Computed values

With r²SCAN+rVV10, we obtain for Cs2SiP2 in Ibam a mean Bader charge on cesium atoms of 0.74 e, a mean Bader charge on silicon atoms of 1.92 e and a mean Bader charge on phosphorus atoms of -1.70 e. Calculations on Zr3NiIr2Ga2Al in Amm2 with DFT (r2SCAN) yield a mean Bader charge on zirconium atoms of 1.68 e, a mean Bader charge on nickel atoms of -1.59 e, a mean Bader charge on iridium atoms of -2.31 e, a mean Bader charge on gallium atoms of -0.14 e and a mean Bader charge on aluminum atoms of 1.45 e. With DFT (r2SCAN), we obtain for YSc3 in P63/mmc a mean Bader charge on yttrium atoms of 0.62 e and a mean Bader charge on scandium atoms of -0.17 e. Calculations on melilite-type Ca2MgGe2O7 with DFT (r2SCAN) yield a mean Bader charge on calcium atoms of 1.66 e, a mean Bader charge on magnesium atoms of 1.74 e, a mean Bader charge on germanium atoms of 2.39 e and a mean Bader charge on oxygen atoms of -1.41 e. With r²SCAN+rVV10, we obtain for Ba2AuNpS5 in Cmc21 a mean Bader charge on barium atoms of 1.48 e, a mean Bader charge on gold atoms of 0.12 e, a mean Bader charge on neptunium atoms of 2.01 e and a mean Bader charge on sulfur atoms of -1.02 e. With DFT (r2SCAN), we obtain for LaNi3 in R-3m a mean Bader charge on lanthanum atoms of 1.23 e and a mean Bader charge on nickel atoms of -0.41 e. Calculations on NaLiPaI6 in P-31c with r²SCAN+rVV10 yield a mean Bader charge on sodium atoms of 0.87 e, a mean Bader charge on lithium atoms of 0.91 e, a mean Bader charge on protactinium atoms of 2.12 e and a mean Bader charge on iodine atoms of -0.65 e. With DFT (r2SCAN), we obtain for TaNbMnRu in P4mm a mean Bader charge on tantalum atoms of 0.96 e, a mean Bader charge on niobium atoms of 0.90 e, a mean Bader charge on manganese atoms of -0.63 e and a mean Bader charge on ruthenium atoms of -1.23 e. Calculations on InGaS2 in I4/mcm with DFT (r2SCAN) yield a mean Bader charge on indium atoms of 0.69 e, a mean Bader charge on gallium atoms of 1.30 e and a mean Bader charge on sulfur atoms of -1.00 e. Calculations on CeNiSn in P63/mmc with DFT (r2SCAN) yield a mean Bader charge on cerium atoms of 1.44 e, a mean Bader charge on nickel atoms of -0.69 e and a mean Bader charge on tin atoms of -0.75 e. Calculations on Pt3Au in Pm-3m with DFT (r2SCAN) yield a mean Bader charge on platinum atoms of -0.02 e and a mean Bader charge on gold atoms of 0.07 e. With DFT (r2SCAN), we obtain for Sn4As3P in P4/mmm a mean Bader charge on tin atoms of 0.79 e, a mean Bader charge on arsenic atoms of -0.74 e and a mean Bader charge on phosphorus atoms of -0.92 e. Calculations on Y3CuAl3Ge2 in P-62m with DFT (r2SCAN) yield a mean Bader charge on yttrium atoms of 1.56 e, a mean Bader charge on copper atoms of -1.75 e, a mean Bader charge on aluminum atoms of 0.45 e and a mean Bader charge on germanium atoms of -2.14 e. Calculations on cubic tricopper nitride with DFT (r2SCAN) yield a mean Bader charge on copper atoms of 0.46 e and a mean Bader charge on nitrogen atoms of -1.39 e. With DFT (r2SCAN), we obtain for Sc3Pt2Si4 in C2/m a mean Bader charge on scandium atoms of 1.61 e, a mean Bader charge on platinum atoms of -2.05 e and a mean Bader charge on silicon atoms of -0.18 e. With DFT (r2SCAN), we obtain for Ca2Rh3GaSi4 in P-4m2 a mean Bader charge on calcium atoms of 1.40 e, a mean Bader charge on rhodium atoms of -1.36 e, a mean Bader charge on gallium atoms of 0.13 e and a mean Bader charge on silicon atoms of 0.28 e.